Simulation summary

According to r2SCAN ΔSCF on r2SCAN+rVV10 geometries, a surface Ti atom (bonded to 8 Si, and to N of the adsorbate; 0.1 Å below the adsorbate-free surface's top heavy atom) beside reacted NO (split into N (on Si and Ti) and O (on Si and Ti)) on bare C54-TiSi2(001) (coverage 0.64 per nm²) (remark: its lab check passed, but had no case like this; the thin slab distorts; the surface is metastable, as it has a lower form; other products may be lower) has a XPS chemical shift of Ti 2p3/2 from the substrate component of 0.43 eV, an initial-state contribution to the Ti 2p3/2 core-level shift relative to the substrate peak of 0.76 eV and a Ti 2p3/2 core-level shift from the substrate line (final-state part only) of -0.33 eV. At the PBEsol ΔSCF on r2SCAN+rVV10 geometries level, a surface Ti atom (bonded to 5 N, and to O and Mo of the adsorbate; 0.1 Å above the adsorbate-free surface's top heavy atom) beside the adsorbed product of the step MoO2Cl2 → MoO2Cl* + Cl* on clean (100)-oriented TiN surface (surface concentration Γ = 0.86 nm⁻²) (remark: its lab check passed, but had no case like this; the product may have lower forms) shows a XPS chemical shift of Ti 2p3/2 from the substrate component of 0.04 eV.